## Zr(NEtMe)4 adsorbed on hydroxylated hexagonal La2O3(0001), with 10.0 OH per nm², coverage 0.83 per nm², intact
r2SCAN+rVV10 results
remark: one of several forms of this termination; the surface is metastable, as it has a lower form; a bond of the surface opens
deformation energy of the surface: 1.35 eV
deformation energy of the adsorbate: 2.19 eV
interaction energy of the deformed adsorbate and surface: -5.41 eV
nonlocal dispersion term of the adsorption energy: -1.09 eV

## NH3 adsorbed on graphite(0001), coverage 0.77 per nm², intact
r2SCAN+rVV10 results
deformation energy of the surface: 0.01 eV
deformation energy of the adsorbate: 0.00 eV
interaction energy of the deformed adsorbate and surface: -0.16 eV
nonlocal dispersion term of the adsorption energy: -0.08 eV
zero-point energy change on adsorption: 0.02 eV
highest harmonic wavenumber of the adsorbate: 3584 cm-1

## TaCl5 adsorbed on fluorinated monoclinic HfO2(001), with 7.6 bridging F per nm², coverage 0.95 per nm², intact
r2SCAN+rVV10 results
remark: one of several forms of this termination; the surface is metastable, as it has a lower form
deformation energy of the surface: 1.57 eV
deformation energy of the adsorbate: 2.67 eV
interaction energy of the deformed adsorbate and surface: -6.10 eV
nonlocal dispersion term of the adsorption energy: -0.66 eV
zero-point energy change on adsorption: 0.03 eV
highest harmonic wavenumber of the adsorbate: 402 cm-1

## Hf(OiPr)4 adsorbed on β-Si3N4(0001) with 6.0 F and 6.0 NH per nm², molecularly adsorbed at 0.67 per nm²
r2SCAN+rVV10 results
deformation energy of the surface: 0.07 eV
deformation energy of the adsorbate: 0.21 eV
interaction energy of the deformed adsorbate and surface: -1.48 eV
nonlocal dispersion term of the adsorption energy: -0.79 eV

## N₂O on fluorinated α-Al₂O₃(0001), bridging F density 15.3 × 10¹⁴ cm⁻², molecularly adsorbed at 0.73 per nm²
r2SCAN+rVV10 results
deformation energy of the surface: 0.00 eV
deformation energy of the adsorbate: 0.00 eV
interaction energy of the deformed adsorbate and surface: -0.18 eV
nonlocal dispersion term of the adsorption energy: -0.12 eV
zero-point energy change on adsorption: 0.01 eV
highest harmonic wavenumber of the adsorbate: 2343 cm-1

## tBuOH adsorbed on amorphous SiO2 with 4.1 OH per nm², molecularly adsorbed at 0.69 per nm²
r2SCAN+rVV10 results
remark: one small patch, and a learned potential made the glass; the surface is metastable, as it has a lower form
deformation energy of the surface: 0.24 eV
deformation energy of the adsorbate: 0.03 eV
interaction energy of the deformed adsorbate and surface: -1.43 eV
nonlocal dispersion term of the adsorption energy: -0.32 eV

## AsH₃ adsorbed on the bare a-InGaZnO₄ surface (a = amorphous), molecularly adsorbed at 0.86 per nm²
r2SCAN+rVV10 results
remark: one small patch, and a learned potential made the glass
deformation energy of the surface: 0.24 eV
deformation energy of the adsorbate: 0.10 eV
interaction energy of the deformed adsorbate and surface: -1.34 eV
nonlocal dispersion term of the adsorption energy: -0.17 eV
zero-point energy change on adsorption: 0.07 eV
highest harmonic wavenumber of the adsorbate: 2312 cm-1

## BuSH adsorbed on bare Si(100), with buckled dimers (p(2×2)), molecularly adsorbed at 0.85 per nm²
r2SCAN+rVV10 results
deformation energy of the surface: 0.20 eV
deformation energy of the adsorbate: 0.07 eV
interaction energy of the deformed adsorbate and surface: -1.80 eV
nonlocal dispersion term of the adsorption energy: -0.39 eV